When cubic zinc-blende ZnS with 33.3% of the cations substituted by Mg (0 GPa, Zn₃₂Mg₁₆S₄₈ quasirandom supercell, single configuration) is calculated with r2SCAN+rVV10 (remark: not checked against measurements), the energy relative to the wurtzite phase is 0.3 meV per formula unit.
When a F interstitial defect in Ga₃AlP₄ (gallium aluminum phosphide) in No. 215 (ordered structure, atoms exchanged with the bulk elements) is calculated with hybrid DFT (HSE06) (remark: a lower state may be missing; not checked against measurements), the formation energy with Fermi level in mid gap is -2.17 eV, the most stable charge with Fermi level in mid gap is -1 e, the formation energy with Fermi level at valence band top (charge +1) is -2.03 eV and the formation energy with Fermi level at valence band top (charge -1) is -1.03 eV.
We ran r2SCAN ΔSCF on HSE06 geometries on an O atom (bonded to 4 Al at 1.77 to 2.11 Å; 4.1 Å from the defect's centre; 4.5 Å into the amorphous Al2O3 from the interface) at an O vacancy (charge +2; 0.4 Å into the amorphous Al2O3 from the interface) in a stack of amorphous Al₂O₃ on an amorphous InGaZnO₄ substrate (remark: atoms' shifts narrowly missed their lab check; one small model of the interface; includes a wider rearrangement of the stack; an unsure alignment; atoms move off their sites) and found that its core-level O 1s binding-energy shift (relative to the mean line inside the amorphous Al2O3 without the defect) is 0.82 eV.
We ran PBEsol on HSE06 geometries on Y on Zr's site next to a vacancy of O in ZrSiO4 in I41/amd (charge 0, spin 1/2, about Cs symmetry, nucleus: O with 1 Si at 1.61 Å and 2 Zr at 2.23 to 2.25 Å, 1.61 Å from the atom with the most spin) (remark: this charge is never the stable one) and found that its isotropic ¹⁷O hyperfine coupling a is -48.2 MHz, its axial ¹⁷O hyperfine coupling b (A∥ = a + 2b) is -13.5 MHz, its quadrupole coupling eQVzz/h of ¹⁷O is 3.23 MHz and its net spin on the atom (in its Voronoi cell) is 0.088 electrons.
We ran rev-vdW-DF2 on CoH(PF3)4 adsorbed on Si-terminated CoSi2(111) precovered with 6.1 Si per nm² (1.49 nm² cell) (remark: this method missed its lab check on clean surfaces) and found that its adsorption energy (negative if bound) is -0.67 eV and its change in adsorption energy from the clean surface (positive if weaker) is -0.12 eV.
When a surface Al atom (bonded to 3 O, and to O of the adsorbate; 0.5 Å above the adsorbate-free surface's top heavy atom) beside intact adsorbed HCHO on clean α-Al₂O₃(0001) (adsorbate coverage of 0.73 per nm²) is calculated with HSE06 ΔSCF on r2SCAN+rVV10 geometries (remark: its calibration, in a metal, may not carry over), the core-level Al 2p3/2 binding energy (from the vacuum level of the adsorbate-free surface, calibrated to one measured line) is 78.43 eV.
When B at the Ga position neighboring Sc at the Ga position in wurtzite gallium nitride (charge +1, Cs symmetry, local vibrational mode: the 5th highest of 8, mostly of atoms other than the defect's B, in a phonon gap) is calculated with DFT (r2SCAN), the share of the mode's kinetic energy (on an N 1.53 Å from the defect's B, the higher in share of 2 such) is 0.45 and the share of the mode's kinetic energy (on an N 1.53 Å from the defect's B, the lower in share of 2 such) is 0.40.
When Sr,Mo-codoped polar orthorhombic HfO₂ (Pca2₁) with 3.12% Sr and 3.12% Mo on the cation sites (0 GPa, Hf₃₀SrMoO₆₄ quasirandom supercell, single configuration) is calculated with DFT (PBEsol) (remark: not checked against measurements), the calculated band gap (counting any defect levels) is 1.75 eV.
When an ordered alloy with C on 1 of 8 Al sites in AlN in P63mc (wurtzite structure, neutral Al7CN8 cell of symmetry Cm, in shear on (10-10) along [-12-10], other stresses relaxed) is calculated with DFT (r2SCAN) (remark: the cell distorts with no load, and only one orientation of that was followed), the distance between the Al-N neighbours that the load stretches most (at 0% shear strain) is 2.002 Å, the distance between the Al-N neighbours that the load stretches most (at 1.4% shear strain) is 2.003 Å, the distance between the Al-N neighbours that the load stretches most (at 3.5% shear strain) is 2.005 Å, the distance between the Al-N neighbours that the load stretches most (at 7% shear strain) is 2.014 Å, the distance between the Al-N neighbours that the load stretches most (at 10.5% shear strain) is 2.029 Å and the distance between the Al-N neighbours that the load stretches most (at 14% shear strain) is 2.050 Å.
When Nb at the Hf position neighboring a F interstitial defect in monoclinic hafnia in No. 14 (charge +1, spin 1/2, about C1 symmetry, nucleus: Hf with 7 O at 2.04 to 2.24 Å, 4.23 Å from the atom with the most spin) is calculated with hybrid DFT (HSE06) (remark: the isotropic part lacks core polarization), the isotropic ¹⁷⁷Hf hyperfine coupling a is 10.4 MHz and the axial ¹⁷⁷Hf hyperfine coupling b (A∥ = a + 2b) is 2.37 MHz.
We ran r2SCAN+rVV10 on tetragonal P42/nmc ZrO₂ (pinned to the (101) surface mesh of the polar phase at +3% biaxial strain, own lowest-energy film orientation) (remark: the tetragonal cell is distorted, and is tetragonal only on average) and found that its mean in-plane stress (positive if tensile) is 4.2 GPa.
When dissolved Ta in TiSi (titanium monosilicide) in No. 62 (Δμ_i ≤ 0 and vacancy E_f ≥ 0 as the only bounds on the rich limits, no limits from other compounds) is calculated with DFT (r2SCAN) (remark: not checked against measurements), the equilibrium activation energy of diffusion as an interstitial, from its most stable site (Ti-rich) is 6.90 eV and the equilibrium activation energy of diffusion as an interstitial, from its most stable site (Si-rich) is 8.51 eV.
When a Ga atom (bonded to 1 H at 1.58 Å and 3 O at 1.88 to 1.93 Å; bonded to the added H; 0.2 Å into the β-Ga2O3 from the interface) at interstitial H (charge -1; 1.1 Å into the amorphous Al2O3 from the interface) in a stack of a-Al₂O₃/β-Ga₂O₃(2̄01) is calculated with PBEsol ΔSCF on HSE06 geometries (remark: atoms' shifts narrowly missed their lab check; one small model of the interface; the glass has partly ordered), the core-level Ga 2p binding-energy shift (relative to the same atom without the defect) is -1.14 eV, the initial-state part of the Ga 2p shift (relative to the same atom without the defect) is -0.90 eV and the final-state (screening) part of the Ga 2p shift (relative to the same atom without the defect) is -0.24 eV.
We ran r2SCAN-D4//ωB97X-D3(BJ) on the gas-phase dissociative ionization e⁻ + MnCp(CO)2(CNMe) → Mn(CO)2(CNMe) + Cp⁺ + 2 e⁻ (CNMe: methyl isocyanide) (remark: the double hybrid and the other functionals disagree) and found that its thermochemical threshold energy at 0 K is 12.82 eV.
When a Ga atom (bonded to 4 O; 3.58 Å from the defect) at interstitial H (charge -1; as H on metal; nearest metals Zn at 1.6 Å, Zn at 1.7 Å, Ga at 2.7 Å, Zn at 3.0 Å and Ga at 3.5 Å) in gallium zinc oxide (amorphous, 1 Ga per 2 Zn) is calculated with HSE06 on r2SCAN geometries (remark: such values missed their lab check; a learned potential made the glass; usually not the lowest form at this charge; includes a lasting rearrangement of the glass), the quadrupole coupling C_Q of ⁷¹Ga is -4.3 MHz.
We ran rev-vdW-DF2 on Ta substituting for one Ru atom in the first layer of the Ru(101̄1) surface and found that its height of Ta above the clean surface's top atoms is 0.14 Å, its displacement of Ta from the lattice site is 0.16 Å, its distance from Ta to the nearest Ru is 2.62 Å, its Bader charge of Ta is 1.04 e and its largest displacement of a host atom is 0.03 Å.
We ran DFT (LDA) on rock salt AlN with Si on 4.17% of the cation sites and C on 4.17% of the anion sites (stress-free, one quasi-random Al46Si2C2N46 cell) (remark: the same calculation in r2SCAN+rVV10 missed its lab check) and found that its energy relative to the wurtzite phase is 242.6 meV per formula unit.
When a surface O atom (bonded to 2 Ga, and to Sn of the adsorbate; 1.6 Å below the adsorbate-free surface's top heavy atom) beside the adsorbed product of the step O-Sn(NMe2)3* + H2O → O-Sn(NMe2)2(OH)* + HNMe2 (earlier: Sn(NMe2)4 binds at O-H and loses NMe2 as HNMe2) on amorphous InGaZnO₄ with a surface OH density of 6.9 nm⁻² (adsorbate coverage of 0.86 per nm²) is calculated with r2SCAN+rVV10 (remark: one small patch, and a learned potential made the glass; the surface is metastable, as it has a lower form; the product may have lower forms), the shortest bond length O-Ga is 1.80 Å, the longest bond length O-Ga is 1.86 Å and the bond length O-Sn (to the adsorbate) is 2.22 Å.
We ran r2SCAN+rVV10 on polar orthorhombic (Pca21) Hf₀.₅Zr₀.₅O₂ with Gd on 12.5% of the cation sites and compensating vacancies on 3.12% of the O sites ((111)-oriented film at +2% biaxial strain, single Hf₁₄Zr₁₄Gd₄O₆₂ special quasirandom structure) (remark: the polar phase is strongly distorted) and found that its mean Bader charge of Hf is 2.73 e.
We ran rev-vdW-DF2 on the band of the O-H stretch of hydrogen-bonded OH bonded to Si (one mode per cell) at the reacting site after the step O-H* + MoCl5 → O-MoCl4* + HCl on α-cristobalite SiO2(101) with 4.9 single silanols per nm² (1.6 nm² cell) (remark: such values missed their lab check in r2SCAN+rVV10; the product may have lower forms) and found that its harmonic wavenumber is 3485 cm-1.
When SiH2Cl adsorbed on Si-terminated MnP-type RhSi(011) (axes b < a < c) precovered with 4.4 CH2CHCH2 per nm² (cell cross-section 1.58 nm^2) is calculated with r2SCAN+rVV10//rev-vdW-DF2 (remark: the same calculation in rev-vdW-DF2 missed its lab check on clean surfaces; the layer rearranges into a higher form than its reference, and a lower one may exist; an adsorbed state may be short-lived), the change in adsorption energy from the clean surface (positive if weaker) is 0.80 eV.
When Ir(hfac)(CO)2 adsorbed on Ir(111) precovered with 5.0 O per nm² (1.61 nm² cell, hfac: hexafluoroacetylacetonate) is calculated with rev-vdW-DF2, the longest C-F bond length within the adsorbate is 1.36 Å.
When the reaction Ge-Ge + H2O → Ge-OH + H-Ge of one molecule with one Ge-Ge bond in a-GeSe (for the bond with the lowest-lying transition state identified) is calculated with PBE0-D3(BJ) on r2SCAN+rVV10 geometries (remark: barely checked against measurements; a learned potential made the glass; probably about 0.2 eV too low, to judge by coupled cluster on molecules), the activation barrier (from the molecule's lowest state beside the bond) is 0.48 eV.
We ran harmonic transition-state theory on optB88-vdW//rev-vdW-DF2 on the reaction CoCp2* → Co(Cp)* + (Cp)* on Co/Si-terminated CoSi(100) (remark: the same calculation in rev-vdW-DF2 missed its lab check on barriers; the path may rise further; only an estimate, as no saddle converged) and found that its log10 of the forward rate constant in s⁻¹ (200 °C) is 0.8, its log10 of the forward rate constant in s⁻¹ (300 °C) is 2.9, its log10 of the forward rate constant in s⁻¹ (400 °C) is 4.4, its log10 of the backward rate constant in s⁻¹ (300 °C, per site at unit coverages) is -12.9 and its log10 of the reaction probability per collision from the gas (300 °C) is -3.6.